First-principles data

We ran LDA on Nb (space group Im-3m) and found that its density of electronic states g(E) within roughly 0.2 eV on either side of the Fermi level is 1.493 states/eV per atom and its average Fermi velocity is 5.707 10⁵ m/s.
When AlGaF₆ (space group No. 148) (+2.25% biaxial strain in the (0001) plane) is calculated with GW (G0W0@PBE), the computed lowest direct band-gap energy E_dir is 10.05 eV.